First-principles data

tetragonal Zn$_5$CoZr (P4/mmm, No. 123), -1.6% biaxial strain in the (001) plane
functional: SCAN+rVV10
density of states within about 0.2 eV of the Fermi level: 0.663 states/eV per atom

In3AlGaPAs4 (C2), -4.5% biaxial strain in the (100) plane, other dimensions held
functional: DFT (r2SCAN)
energy relative to the unstrained cell: 53.75 meV/atom
mean in-plane stress, positive in tension: -8.209 GPa

tetragonal PbMgCs$_2$P$_2$ (P-4m2, No. 115)
functional: DFT (PBEsol)
density of states within about 0.2 eV of the Fermi level: 0.210 states/eV per atom

Zn2PN3 (Cmc21), -2.4% uniaxial strain along [100]
functional: DFT (PBEsol)
hole mass (harmonic mean over directions): 0.833 m_e
energy relative to the unstrained cell: 5.262 meV/atom
uniaxial stress, positive in tension: -6.649 GPa

tetragonal Co$_4$YBaP$_4$ (P4/mmm, No. 123), at 3 GPa
functional: hybrid DFT (HSE06)
elastic constant C33: 189.0 GPa
elastic constant C44: 91.97 GPa
Poisson's ratio (Hill average): 0.216
longitudinal speed of sound in a polycrystal: 6.412 km/s
transverse speed of sound in a polycrystal: 3.861 km/s
elastic Debye temperature: 517.2 K

beta-cobalt metal, -3% uniaxial strain along [001]
functional: DFT (PBEsol)
density: 9.432 g/cm³
mean distance to the nearest neighbour: 2.432 Å
shortest distance from Co to its first shell of neighbours: 2.432 Å
longest distance from Co to its first shell of neighbours: 2.483 Å
mean transverse strain: 1.187 %
experiment: unstrained Co (β, Fm-3m): density = 8.7 g/cm³ (293 K)

monoclinic GaNa$_2$I$_3$ (C2/m, No. 12), C2/m order
functional: DFT (PBEsol)
formation energy: -1.08 eV per atom

Ti5NbNi6 (Immm)
functional: DFT (r2SCAN)
bulk modulus: 176 GPa

Ge$_2$Bi$_2$Se$_5$, 2D sheet
functional: DFT (LDA)
ionization energy: 5.71 eV

rhombohedral CBrAs (R3m, No. 160), -1.5% biaxial strain in the (0001) plane, other dimensions held
functional: r²SCANh
calculated band gap: 3.85 eV

rhombohedral Sn$_2$Al$_4$NiY (R-3m, No. 166)
functional: PET-OMat-S (machine-learned potential)
lowest optical phonon at the zone centre (negative if imaginary): 68.01 cm⁻¹

cubic PdRhMo$_6$ (Pm-3, No. 200)
functional: DFT (PBEsol)
bulk modulus: 277 GPa

NiBaO2 (#63), +0.8% biaxial strain in the (100) plane
functional: hybrid DFT (HSE06)
longest distance from Ni to its first shell of neighbours: 1.880 Å
strain normal to the (100) plane: -0.393 %

rhombohedral Zn$_2$Cd$_3$Se$_2$Te$_3$ (R3m, No. 160)
functional: Stillinger-Weber (force field)
volume: 29.2 Å³ per atom

tetragonal TaW$_5$ (P4/mmm, No. 123), +1% biaxial strain in the (001) plane
functional: DFT (PBEsol)
volume: 16.2 Å³ per atom

trigonal Zn$_5$Cd$_3$S$_6$Te$_2$ (P3m1, No. 156)
functional: DFT (r2SCAN)
hole mass (harmonic mean over directions): 0.332 m_e
shear modulus (Hill average): 23.56 GPa
Young's modulus (Hill average): 62.67 GPa
elastic constant C11: 93.64 GPa
elastic constant C12: 46.49 GPa

TaNb2 (Fd-3m)
functional: PET-OMat-S (machine-learned potential)
bulk modulus: 178 GPa

tetragonal Ni$_5$FeAs (P4/mmm, No. 123), at 7.5 GPa
functional: DFT (LDA)
volume: 11.0 Å³ per atom

GeBi2S2Te2 (Pmm2), at 0.5 GPa
functional: DFT (r2SCAN)
lattice constant a: 5.843 Å
lattice constant b: 6.036 Å
lattice constant c: 12.17 Å
density: 6.266 g/cm³
mean distance to the nearest neighbour: 2.651 Å

monoclinic MnCa$_2$S$_3$ (C2/m, No. 12), at 2 GPa
functional: DFT (PBEsol)
longest distance from Ca to its first shell of neighbours: 2.763 Å
change in volume: -2.731 %

hexagonal Au$_3$Ta (P-6m2, No. 187)
functional: hybrid DFT (HSE06)
elastic constant C13: 116.7 GPa
elastic constant C33: 244.2 GPa
elastic constant C44: 35.52 GPa
Poisson's ratio (Hill average): 0.379
longitudinal speed of sound in a polycrystal: 3.413 km/s
transverse speed of sound in a polycrystal: 1.508 km/s

YBiO2Se (Cmcm)
functional: DFT (r2SCAN)
hole mass (harmonic mean over directions): 0.631 m_e

CaRuC (P4/nmm)
functional: AM05
density of states within about 0.2 eV of the Fermi level: 0.452 states/eV per atom

orthorhombic CoMoSi (Pnma, No. 62)
functional: DFT (PBEsol)
volume: 12.3 Å³ per atom